single Al adatom at an Si-substituted A-type step of Al(111), with every second edge atom replaced by Si
functional: transition-state theory on RPBE with r²SCAN+rVV10's prefactor
remark: the same calculation in r2SCAN+rVV10 missed its lab check on barriers; the adatom is metastable, as it's lower once it enters or rearranges the surface; the added element's arrangement is assumed
jump rate per path parallel to the step at its foot, 25 °C: 340000 s⁻¹
jump rate per path parallel to the step at its foot, 100 °C: 9.9e+06 s⁻¹
jump rate per path parallel to the step at its foot, 250 °C: 4.7e+08 s⁻¹
jump rate per path parallel to the step at its foot, 400 °C: 4e+09 s⁻¹

diamond cubic Si (space group Fd3̄m, cubic), Sc in an interstitial position, charge +1, spin 1, about C3v symmetry, nucleus: Si with 4 Si at 2.35 to 2.48 Å and 1 Sc at 2.77 Å, 2.77 Å from the atom with the most spin, mean of 3 alike
functional: DD-PBE0 on HSE06 geometries
remark: the ground state is unsure
integrated spin magnetization in the atom's Voronoi volume: 0.069 electrons

clean ruthenium (0001) versus OH-terminated amorphous SiO₂ (4.1 OH/nm²), initial uptake of bis(ethylbenzene)molybdenum with no inhibitor, P_prec = 10 Pa
functional: transition-state theory on r²SCAN+rVV10 (no better than guessing on published processes)
remark: this method missed its lab check on sticking probabilities; first steps on ideal surfaces, not a film's selectivity; one patch of a glass that a learned potential made; the limits are for a further step that takes 1 s or no time; the slab has a lower form; this approach missed its lab check on selectivity; uptake on Ru(0001) may be too high; uptake on SiO2 is rough
lower limit of log_10[R_uptake(Ru(0001))/R_uptake(SiO₂)] at 150 °C: 5.9
lower limit of log_10[R_uptake(Ru(0001))/R_uptake(SiO₂)] at 250 °C: 5.9
lower limit of log_10[R_uptake(Ru(0001))/R_uptake(SiO₂)] at 350 °C: 5.9
upper estimate of log10 of the uptake rate on Ru(0001) relative to SiO₂ at 150 °C: 7.4
upper estimate of log10 of the uptake rate on Ru(0001) relative to SiO₂ at 250 °C: 9.7
upper estimate of log10 of the uptake rate on Ru(0001) relative to SiO₂ at 350 °C: 11.3

pristine (111) face of Cu₂O, ordered monolayer of the thiol C7H8S (R-SH → RS* + H*, R = benzyl, H* on a surface anion), surface density 3.23 molecules per nm², 1 in each cell
functional: BEEF-vdW on rev-vdW-DF2 geometries
remark: this kind of calculation missed its lab check; such changes were mostly too negative; a non-stoichiometric surface may be more stable; includes a rearrangement of the surface
WF shift vs. uncoated substrate (flat-band vacuum-level step): -1.14 eV